First-principles data

According to r²SCAN, Ge2BiInTe5 (space group Cm) has a formation energy of -0.1 eV/atom.
At the PET-OMat-S (machine-learned potential) level, Nb6CN5 (space group P-3m1) shows a formation energy of -0.9 eV/atom.
At the rSCAN level, BaCuP (space group P-6m2) shows a formation energy of -0.9 eV/atom.
According to r²SCAN, Ti3MoRu2 (space group Cmmm) has a formation energy of -0.6 eV/atom.
According to HSE, La2AsTe (space group R3m) (remark: doubtful: it includes the strain energy of another functional's geometry) has a formation energy of -1.8 eV/atom.
According to HSE, In4RhCu (space group I422) has a formation energy of -0.3 eV/atom.
At the MS1 level, ordered PtGa0.25Al0.75 (space group P4/mmm) shows a formation energy of -0.9 eV/atom.
According to HSE, SnGeSi6 (space group R3m) (remark: doubtful: it includes the strain energy of another functional's geometry) has a formation energy of 0.1 eV/atom.
According to MACE-MPA-0 (machine-learned potential), ordered Rb0.5K1.5S (space group P-4m2) has a formation energy of -1.0 eV/atom.
At the GGA-PBEsol level, AgInTe2O8 (space group C2/m) shows a formation energy of -0.8 eV/atom.
According to BEEF-vdW, ZrPt3Si2 (space group P6/mmm) has a formation energy of -0.5 eV/atom.
At the revTPSS level, WMoTiC3 (space group P-6) (remark: doubtful: it includes the strain energy of another functional's geometry) shows a formation energy of -0.2 eV/atom.
At the optB86b-vdW level, V2WSi2 (space group P4/mbm) shows a formation energy of -0.4 eV/atom.
According to MS0, LaCu2Al (space group R-3m) has a formation energy of -0.4 eV/atom.
At the HSE level, TiCu2Al (space group P2/m) (remark: doubtful: it includes the strain energy of another functional's geometry) shows a formation energy of 0.0 eV/atom.
At the HSE level, BaCu4As2 (space group R-3m) shows a formation energy of -0.5 eV/atom.